| compound | symmetry | theory | result |
|---|---|---|---|
| Ga2Be3Nb3 | Cmcm | r2SCAN | electron population outside the atomic regions per formula unit 0.64 |
| SnIr2Ti2 | P4/mbm | r2SCAN | bulk modulus B0 192 GPa |
| Ba2Cu2NiF12 | P-1 | r²SCAN+U | elastic tensor component C44 34.7 GPa; elastic tensor component C55 37.8 GPa; elastic tensor component C66 32.0 GPa; elastic tensor component C14 -4.1 GPa; elastic tensor component C15 3.8 GPa; elastic tensor component C16 9.2 GPa |
| AgPtBa2 | Amm2 | r2SCAN | DOS at the Fermi level 0.59 per eV per atom |